First-principles data

TPSS run on CrN [I4/mmm] finished: total magnetic moment per atom = 0.0 μB per atom
PW91 run on Co₄InGe [P-6m2] finished: total magnetic moment per atom = 0.6 μB per atom
revPBE run on PdNi [Pmmn], ferromagnetically ordered finished: total magnetic moment per atom = 0.5 μB per atom
GGA-PBEsol run on Re2SeTe3 [P3m1] (remark: doubtful) finished: total magnetic moment per atom = 0.1 μB per atom
revTPSS run on MgCuF₄ [Cmmm] finished: total magnetic moment per atom = 0.2 μB per atom
HSE run on NbZrCrN₃ [P3m1] finished: total magnetic moment per atom = 0.0 μB per atom
r²SCAN run on FeRh₂O₄ [I4₁/amd] finished: total magnetic moment per atom = 0.6 μB per atom
GGA-PBE run on mu-Nb₆Fe₇ [R-3m], biaxial ε∥ = +1%, (0001) plane finished: total magnetic moment per atom = 0.7 μB per atom
GGA-PBEsol run on Fe₃WSb₄ [P2/m] finished: total magnetic moment per atom = 0.4 μB per atom
HSEsol run on rocksalt NiO (remark: not the ground state) finished: total magnetic moment per atom = 1.0 μB per atom
PW91 run on Eu₂STe [P4/mmm] finished: total magnetic moment per atom = 3.5 μB per atom
LAK run on Co₃PdPt₃ [R3] finished: total magnetic moment per atom = 1.1 μB per atom